At the HSE06 on r²SCAN geometries level, a metal with a share of the trapped electrons at an O vacancy holding one H (charge -1; with two electrons trapped on metals) in low-density amorphous InGaZnO4 (5.53 g/cm³) (remark: such values missed their lab check, which had only other elements; a learned potential made the glass; some sites may ionize in a larger cell; some sites aren't minima in HSE06; some sites include a lasting rearrangement of the glass; most sites are probably less stable than at charge +1) shows a mean magnitude of the ¹¹⁵In quadrupolar coupling constant C_Q over 32 sites where that atom is In of 339 MHz, a smallest absolute ¹¹⁵In quadrupole coupling constant C_Q among 32 sites where the atom is In of 151 MHz, an unsigned quadrupolar coupling C_Q of the ¹¹⁵In nucleus, greatest value among 32 sites where the species is In of 594 MHz, a site-to-site variation in the absolute ¹¹⁵In quadrupole coupling constant C_Q (1σ, 32 indium sites) of 117 MHz, a ¹¹⁵In NMR quadrupolar coupling magnitude abs(C_Q), averaged over the 12 sites with 3 In–O bonds each of 378 MHz and a ¹¹⁵In NMR quadrupolar coupling magnitude abs(C_Q), averaged over the 13 sites with 4 In–O bonds each of 303 MHz.